r²SCAN+rVV10 run on Si-rich a-SiN:H with 13 at.% H (Si52N56H16 model), reaction Si-Si + NH3 → Si-NH2 + H-Si of one molecule with one Si-Si bond, at one 2.43 Å bond picked for a low transition state, with the attacked Si bonded to 3 N and 1 Si, and the leaving Si to 1 H, 2 N and 1 Si at angles of 106°, 110° and 117° to the bond, in the product (remark: the glass is a bond-switching model; other bonds change too) finished: attacked silicon to leaving silicon distance = 3.28 Å, r(Si_attacked–N_molecule) = 1.78 Å, distance d(N–H) between the molecule's N and the H being transferred = 2.37 Å, d(Si_leaving–H_transferred) = 1.48 Å